First-principles data

Crystal  Symmetry  Functional  Result
CsTl6Bi2  P4/mmm  r²SCAN+rVV10  Cs 5p PDOS per atom integrated over occupied states 6.0; centre of gravity of the occupied Cs 5p states with respect to the Fermi energy -9.49 eV; Tl 6s PDOS per atom integrated over occupied states 1.6; centre of gravity of the occupied Tl 6s states with respect to the Fermi energy -5.82 eV; Tl 6p PDOS per atom integrated over occupied states 1.5; Bi 6s PDOS per atom integrated over occupied states 1.8
Ni4 Sc3 Si2 Sn2  Immm  r2SCAN meta-GGA  Sc 3d PDOS per atom integrated over occupied states 2.0; centre of gravity of the occupied Sc 3d states with respect to the Fermi energy -2.09 eV; Ni 3d PDOS per atom integrated over occupied states 8.9; centre of gravity of the occupied Ni 3d states with respect to the Fermi energy -2.06 eV; Sn 5s PDOS per atom integrated over occupied states 1.4; centre of gravity of the occupied Sn 5s states with respect to the Fermi energy -7.85 eV